Simulation summary

monoclinic Pr2ZnMnO6 [C2/m] / HSE06 (remark: 4f levels left out) / calculated smallest direct gap 3.63 eV
orthorhombic SrLaAgSe3 [Cmcm] / HSE06 / calculated smallest direct gap 2.56 eV / bandgap calculated with spin–orbit coupling (SOC) 2.22 eV
KHgCoCl5 [C2/c] / HSE06 / calculated smallest direct gap 3.38 eV / bandgap calculated with spin–orbit coupling (SOC) 3.13 eV
trigonal CsAgOsBr6 [P312] / HSE06 / calculated smallest direct gap 1.30 eV
monoclinic RbZn(HSeO3)2Cl [P2/c] / HSE06 / calculated smallest direct gap 6.08 eV / bandgap calculated with spin–orbit coupling (SOC) 5.89 eV
orthorhombic BaFe2(P2O7)F2 [Pmmn] / HSE06 / calculated smallest direct gap 4.14 eV
monoclinic RbAcSnS3 [P21/m] / HSE06 / calculated smallest direct gap 1.80 eV / bandgap calculated with spin–orbit coupling (SOC) 1.66 eV / calculated smallest same-k valence-to-conduction gap with SOC 1.78 eV
tetragonal Ag5(PO4)Se [P4/nmm] / GW (G0W0@r2SCAN) / calculated smallest direct gap 1.83 eV / quasiparticle weight at the valence band maximum 0.76 / QP renormalization factor Z_CBM 0.79 / bandgap calculated with spin–orbit coupling (SOC) 1.52 eV / calculated smallest same-k valence-to-conduction gap with SOC 1.79 eV
trigonal KAgCeF6 [P-3] / HSE06 / calculated smallest direct gap 2.32 eV / bandgap calculated with spin–orbit coupling (SOC) 2.06 eV / calculated smallest same-k valence-to-conduction gap with SOC 2.06 eV
triclinic Na2HgPdF6 [P1] / HSE06 / calculated smallest direct gap 3.44 eV / bandgap calculated with spin–orbit coupling (SOC) 3.32 eV / calculated smallest same-k valence-to-conduction gap with SOC 3.39 eV
trigonal MgCdSeS [P3m1] / HSE06 / calculated smallest direct gap 2.42 eV / bandgap calculated with spin–orbit coupling (SOC) 2.29 eV / calculated smallest same-k valence-to-conduction gap with SOC 2.29 eV
triclinic C12H12O3 [P-1] / HSE06 / calculated smallest direct gap 3.10 eV / bandgap calculated with spin–orbit coupling (SOC) 3.02 eV